A Zn atom (bonded to 4 O at 1.92 to 2.07 Å) in amorphous mixed oxide of indium, gallium and zinc in the atomic proportions 1:4:1 (no defects, quench #6) was studied in r²SCAN with semicore states (remark: such values missed their lab check; a learned potential made the glass), where its quadrupole coupling C_Q of ⁶⁷Zn equals -20.8 MHz. Within PBEsol on HSE06 geometries, a W_Hf-Al_Hf pair in baddeleyite-type HfO2 (charge 0, spin 1/2, about C1 symmetry, nucleus: W with 7 O at 1.93 to 2.20 Å, part of the defect and with the most spin) is found to have a net spin on the atom (in its Voronoi cell) of 0.669 electrons. Within ωB97M-V without VV10//ωB97X-D3(BJ), gaseous SeMePh (name: methyl(phenyl)selenium) is found to have a dipole moment of 1.15 D. gadolinium-doped ZrO2 in the polar Pca2_1 phase, Gd on 12.5% of cation sites with compensating V_O on 3.12% of O sites (in-plane cell vectors of the polar phase's (001) plane scaled by +2% biaxial strain, own orientation of lowest energy, one special quasi-random Zr28Gd4O62 cell) was studied in r²SCAN+rVV10, where its volume per cation site equals 35.56 Å³ and its mean in-plane stress (positive if tensile) equals 4.7 GPa. Within DFT-r2SCAN, a Ga atom (bonded to 4 O; 3.69 Å from the defect) at interstitial H (charge -1; as H on metal; nearest metals In at 1.9 Å, In at 2.0 Å, In at 2.3 Å, Ga at 3.2 Å and In at 3.3 Å) in non-crystalline In-Ga oxide of metal composition In:Ga = 2:1 (remark: such values missed their lab check; a learned potential made the glass; usually not the lowest form at this charge; the sign means little, as η is near 1) is found to have a quadrupole coupling C_Q of ⁷¹Ga of -15.5 MHz and a field-gradient asymmetry η of 0.95. An ordered monolayer of the phosphonic acid C8H19O3P (R-PO(OH)2 → RPO3H* + ½ H2, R = octyl) on bare θ-TaN(0001), ending in Ta (3.36 molecules per nm², 1 per cell) was studied in BEEF-vdW on rev-vdW-DF2 geometries (remark: not checked against measurements; the uncoated surface has a lower, rebuilt form; a packing that reacted further is lower, so the layer may not last), where its reaction energy per molecule (from the uncoated surface and the gas, negative if favourable) equals -3.00 eV. Within RPBE//r²SCAN+rVV10, the etch step (*N)2(*NH)Si(NH2) + HF(g) → (*N)(*NH)SiF(NH2) + *NH (HF breaking the Si-N back bond (to *N)) on β-Si3N4(0001) with a NH2 coverage of 6.0 nm⁻² and a NH coverage of 6.0 nm⁻² (1.50 nm² supercell) (remark: not checked against measurements) is found to have a reaction energy (from the separated reactants to the product) of 0.28 eV and a reaction energy (from the separated reactants to the product, at the best site found) of 0.04 eV. Within r²SCAN on HSE06 geometries, the point defect Rh_Ga in β-Ga2O3 (charge +1, spin 1/2, on the Ga site with 6 O at a mean 2.00 Å, about Cs symmetry, nucleus: O with 2 Ga at 1.88 Å and 1 Rh at 1.93 Å, 1.93 Å from the atom with the most spin) is found to have a quadrupole coupling eQVzz/h of ¹⁷O of 4.33 MHz and a net spin on the atom (in its Voronoi cell) of 0.165 electrons. Cd on Ge's site in alpha-quartz GeO2 (space group P3121) was studied in DFT-HSE06 (remark: the carriers may be the host's own; a charge may not be stable), where its highest stable charge equals 4 e. S in place of one Co atom 1.9 Å below the Co/Si-terminated CoSi2(110) surface was studied in rev-vdW-DF2 (remark: metastable, as the impurity lies over 1 eV lower away from the site), where its height of S above the clean surface's top atoms equals -1.75 Å, its displacement of S from the lattice site equals 0.18 Å, its distance from S to the nearest Si equals 2.49 Å, its Bader charge of S equals -1.25 e and its largest displacement of a host atom equals 0.38 Å. Within rev-vdW-DF2, Rh_Pt in Pt(111) (site depth 2.3 Å) (remark: this method missed its lab check on pure metals) is found to have a substitution energy (Rh taken from solid Rh, Pt returned to solid Pt) of -0.04 eV and a segregation energy (from the like site 4.6 Å deep, negative if this site is favored) of 0.00 eV. Within r²SCAN-D4/SMD//B3LYP-D4, the breaking of the Si–F bond in Si(OH)3-F by aqueous OH⁻ (explicit solvation by 2 further H2O, 1 mol dm⁻³ etchant, by an associative mechanism) (remark: this method missed its lab check) is found to have a Gibbs energy barrier at 25 °C (largest rise from the reactants or any minimum reached first) of 45.3 kJ/mol and a log10 of the Eyring rate per bond in s⁻¹ (25 °C, 1 mol/L of etchant) of 4.9. Within r²SCAN on HSE06 geometries, Re on Si's site in α-quartz SiO2 (space group P3221) (charge 0, spin 1/2, about C2 symmetry, nucleus: O with 2 Si at 1.61 to 1.62 Å, 3.47 Å from the atom with the most spin, mean of 2 alike) is found to have a quadrupole coupling eQVzz/h of ¹⁷O of -5.26 MHz and a net spin on the atom (in its Voronoi cell) of 0.000 electrons. A Zn_Al-Ca_Al pair in AlN (charge -1, spin 1/2, about Cs symmetry, nucleus: Al with 4 N at 1.88 to 1.90 Å, 3.21 Å from the atom with the most spin) was studied in PBEsol on HSE06 geometries, where its quadrupole coupling eQVzz/h of ²⁷Al equals 2.06 MHz and its net spin on the atom (in its Voronoi cell) equals 0.000 electrons. interstitial O at the Σ5 (210)[001] symmetric tilt grain boundary in rock-salt TiN (0.80 nm² per solute atom) was studied in DFT-PBEsol (remark: not checked against measurements), where its Rice-Wang change in the work of separation per solute atom (negative if embrittling) (solute at its most stable site on either fracture surface) equals -1.09 eV. Within HISS, near-interface As_Ga in the Al2O3/As-terminated GaAs(001) system (8.1 Å into the GaAs from interface 2, the lower As-terminated (001) face of GaAs against Al2O3, at a site bonded to 4 As, Fermi level at the VBM of GaAs, against grey As and α-Ga) (remark: one site in one model; a hybrid's energy for a metal is a doubtful reference; not checked against measurements) is found to have a formation energy (charge +2) of 1.34 eV, a formation energy (charge +1) of 1.86 eV and a formation energy (charge 0) of 2.76 eV.